Simulation summary

Ge, substitutional titanium, spin magnetic moments of 1 and 2 μB in charge states -1 and -2, respectively, metastable in charge state -1 / DD-r²SCAN (remark: it has rearranged away from the named sites; a lower state was found; one charge would lose its carrier to a band; this level is far from its measurements) / (2-/-) thermodynamic transition level above the valence band edge 0.81 eV / (2-/-) thermodynamic transition level below the conduction band edge -0.11 eV; vs expt.: Ge (Fd-3m): defect level below the conduction band 0.228 eV (for Ti, double acceptor, -/2-, substitutional, apparent activation energy, DLTS)
Si, boron interstitial / r²SCAN with HSE06 band edges (remark: a lower state may be missing; the guest may have taken a host atom's site) / (-/+) thermodynamic transition level above the valence band edge 0.95 eV / (-/+) thermodynamic transition level below the conduction band edge 0.19 eV
Se on In's site in free-standing monolayer InSe / rev-vdW-DF2 (remark: such values missed their lab check) / (-/0) thermodynamic transition level above the valence band edge 0.91 eV / (-/0) thermodynamic transition level below the conduction band edge 0.56 eV / position of the 0/-1 defect transition level relative to E_vac -5.25 eV / (2-/-) thermodynamic transition level above the valence band edge 2.38 eV / (2-/-) thermodynamic transition level below the conduction band edge -0.92 eV / position of the -1/-2 defect transition level relative to E_vac -3.78 eV
o-HfO2 (space group Pca21, no. 29), substitutional carbon on the hafnium site / DD-RSH-CAM (remark: a charge may not be stable) / (0/+) thermodynamic transition level above the valence band edge 1.72 eV / (0/+) thermodynamic transition level below the conduction band edge 5.38 eV / (3-/2-) thermodynamic transition level above the valence band edge 5.84 eV / (3-/2-) thermodynamic transition level below the conduction band edge 1.27 eV / (4-/3-) thermodynamic transition level above the valence band edge 5.87 eV / (4-/3-) thermodynamic transition level below the conduction band edge 1.23 eV
diamond (C), aluminum–vacancy pair, ground-state structure at each charge state q / r2SCAN / (-/0) thermodynamic transition level above the valence band edge 0.97 eV / pressure coefficient of ε(0/-1) − E_V 0 meV/GPa / ∂(E_CBM − ε(0/-1))/∂P 5 meV/GPa
2H-WS2 (space group P63/mmc), Ni on W's site / r²SCAN+rVV10 with HSE06 band edges (remark: less sure for a partly filled d or f shell; a charge may not be stable; a lower state may be missing; this method missed its lab check) / (2-/-) thermodynamic transition level above the valence band edge 1.34 eV / (2-/-) thermodynamic transition level below the conduction band edge 0.24 eV
sapphire (Al2O3), substitutional gallium on the aluminum site / r²SCAN with HSE06 band edges (remark: the host's gap may be too narrow) / (2-/0) thermodynamic transition level above the valence band edge 7.59 eV / (2-/0) thermodynamic transition level below the conduction band edge 0.52 eV
Al1 As1, substitutional beryllium on the aluminum site / HSE06 + a hydrogenic model with r²SCAN's band mass (remark: not checked against measurements) / (-/0) thermodynamic transition level above the valence band edge 0.10 eV / (-/0) thermodynamic transition level below the conduction band edge 1.99 eV
2H-MoSe2, substitutional titanium on the molybdenum site / HSE06 (remark: less sure for a partly filled d or f shell; a lower state may be missing; this method missed its lab check) / (-/0) thermodynamic transition level above the valence band edge 0.27 eV / (-/0) thermodynamic transition level below the conduction band edge 1.14 eV
ordered Ga0.125Al0.875N (space group Cm, no. 8), substitutional molybdenum on the aluminum site, alloy with ordered site occupancy, 4b crystallographic site with 4 adjacent nitrogen atoms, 1.89 Å away on average / r²SCAN with HSE06 band edges (remark: less sure for a partly filled d or f shell; an unsure finite-size correction; the host's gap may be too narrow) / (2+/3+) thermodynamic transition level above the valence band edge 1.20 eV / (2+/3+) thermodynamic transition level below the conduction band edge 4.03 eV
O_S–V_S complex with both defects in the same S plane of free-standing monolayer 2H-MoS2 / r²SCAN+rVV10 (remark: such values missed their lab check) / (0/+) thermodynamic transition level above the valence band edge -0.19 eV / (0/+) thermodynamic transition level below the conduction band edge 1.96 eV / position of the +1/0 defect transition level relative to E_vac -6.35 eV / (-/0) thermodynamic transition level above the valence band edge 1.56 eV / (-/0) thermodynamic transition level below the conduction band edge 0.21 eV / position of the 0/-1 defect transition level relative to E_vac -4.60 eV
alpha-quartz GeO2 (space group P3121, no. 152), germanium vacancy, ground-state structure at each charge state q / DD-r²SCAN (remark: not checked against measurements) / (2-/0) thermodynamic transition level above the valence band edge 4.81 eV
As1 Ga1, lithium interstitial / HSE06 + a hydrogenic model with r²SCAN's band mass (remark: a lower state may be missing; spin-orbit coupling matters here, and is left out; this method missed its lab check) / (0/+) thermodynamic transition level above the valence band edge 1.36 eV / (0/+) thermodynamic transition level below the conduction band edge 0.00 eV
Mg1 O1, substitutional osmium on the magnesium site, ground-state structure at each charge state q / HSE06 (remark: not checked against measurements) / (0/+) thermodynamic transition level above the valence band edge 3.54 eV / pressure coefficient of ε(+1/0) − E_V -3 meV/GPa / ∂(E_CBM − ε(+1/0))/∂P 67 meV/GPa
4H-SiC (space group P63mc), Mn on C's site, on the 2a site with 4 Si neighbours at a mean 1.89 Å / r²SCAN with HSE06 band edges (remark: less sure for a partly filled d or f shell; the host's gap may be too narrow; this method missed its lab check) / (+/2+) thermodynamic transition level above the valence band edge 1.35 eV / (+/2+) thermodynamic transition level below the conduction band edge 1.79 eV / (0/+) thermodynamic transition level above the valence band edge 2.05 eV / (0/+) thermodynamic transition level below the conduction band edge 1.08 eV / (-/0) thermodynamic transition level above the valence band edge 2.68 eV / (-/0) thermodynamic transition level below the conduction band edge 0.46 eV
cubic BN, substitutional carbon on the nitrogen site paired with a hydrogen interstitial, ground-state structure at each charge state q / HSE06 (remark: the pair may not be bound; not checked against measurements) / (2-/0) thermodynamic transition level above the valence band edge 5.45 eV / pressure coefficient of ε(0/-2) − E_V 11 meV/GPa / ∂(E_CBM − ε(0/-2))/∂P -7 meV/GPa